formula, space group, system, method, remark, result
SrCoZnP, P4/nmm, "(101) surface, 10.6 Å film", r2SCAN, -, density of states within about 0.2 eV of the Fermi level 0.472 states/eV per atom; largest spin moment on one atom 0.000 μB
Mn4GaAl5, C2/m, "(100) surface, 11.8 Å film", HSE06, -, density of states within about 0.2 eV of the Fermi level 0.381 states/eV per atom; spin polarisation near the Fermi level -34.73 %; largest spin moment on one atom 4.300 μB
Co4PtNi, P6/mmm, "(11-20) surface, 4.0 Å film", PBEsol, -, density of states within about 0.2 eV of the Fermi level 1.188 states/eV per atom; spin polarisation near the Fermi level -76.76 %; largest spin moment on one atom 1.917 μB
Ca2Pd6Ga, C2/m, "(001) surface, 17.6 Å film", r2SCAN, -, density of states within about 0.2 eV of the Fermi level 0.353 states/eV per atom
UTcC2(001) surface, Pnma, 11.0 Å film, HSEsol, -, density of states within about 0.2 eV of the Fermi level 0.632 states/eV per atom
Ga5N2P2Sb, R3m, -, BEEF-vdW, doubtful, density of states within about 0.2 eV of the Fermi level 0.167 states/eV per atom
La4In3(10-10) surface, R-3, 8.4 Å film, LDA, -, density of states within about 0.2 eV of the Fermi level 1.040 states/eV per atom
V2Fe3Al(110) surface, P4/mmm, 8.0 Å film, r2SCAN, doubtful, density of states within about 0.2 eV of the Fermi level 0.787 states/eV per atom; spin polarisation near the Fermi level -20.74 %; largest spin moment on one atom 2.623 μB
PtPd6Au2, C2/m, -, HSE06, -, density of states within about 0.2 eV of the Fermi level 0.924 states/eV per atom
RhAg2Zn5, I4/mmm, -, LDA, -, density of states within about 0.2 eV of the Fermi level 0.298 states/eV per atom
Ti2Co2Pd(100) surface, P4/mbm, 13.5 Å film, PBEsol, -, density of states within about 0.2 eV of the Fermi level 0.985 states/eV per atom
TaVN(11-20) surface, P3m1, 7.5 Å film, r²SCAN+SOC, -, density of states within about 0.2 eV of the Fermi level 0.719 states/eV per atom
ZrMoSi, Pnma, "(100) surface, 6.9 Å film", r2SCAN, -, density of states within about 0.2 eV of the Fermi level 0.753 states/eV per atom
HfPtPd2(001) surface, Cmcm, 4.6 Å film, LDA, -, density of states within about 0.2 eV of the Fermi level 0.523 states/eV per atom
Sc5PtAu4(101) surface, P4/mmm, 13.2 Å film, SG4, -, density of states within about 0.2 eV of the Fermi level 0.743 states/eV per atom
Y3GeTe2, Immm, "(100) surface, 4.2 Å film", r2SCAN, -, density of states within about 0.2 eV of the Fermi level 0.607 states/eV per atom
La3RhPt2Sn3, P-62m, "(10-10) surface, 6.6 Å film", r²SCAN+SOC, -, density of states within about 0.2 eV of the Fermi level 0.577 states/eV per atom
Y2RuCo(110) surface, Fm-3m, 14.1 Å film, r2SCAN, "doubtful: the cells may be in different spin or electronic states, so their differences needn't come from the stated change", density of states within about 0.2 eV of the Fermi level 0.819 states/eV per atom
AuCuIn4, P4/mmm, -, PBEsol, -, density of states within about 0.2 eV of the Fermi level 0.337 states/eV per atom; shear modulus (Hill average) 27.72 GPa; Young's modulus (Hill average) 73.44 GPa; elastic constant C11 105.4 GPa; elastic constant C12 54.43 GPa; elastic constant C13 52.13 GPa
MgNiSi(010) surface, Pnma, 9.9 Å film, TM, -, density of states within about 0.2 eV of the Fermi level 0.436 states/eV per atom
La6PSb5, C2/m, "(010) surface, 20.3 Å film", HSEsol, -, density of states within about 0.2 eV of the Fermi level 0.161 states/eV per atom
VW3N4, Imm2, -, r²SCAN-L, -, density of states within about 0.2 eV of the Fermi level 0.528 states/eV per atom
PdNiSn2, P-3m1, "(10-10) surface, 6.9 Å film", PBEsol, doubtful, density of states within about 0.2 eV of the Fermi level 0.533 states/eV per atom
Ru6Pt, R-3m, "(11-20) surface, 5.4 Å film", optB88-vdW, -, density of states within about 0.2 eV of the Fermi level 1.354 states/eV per atom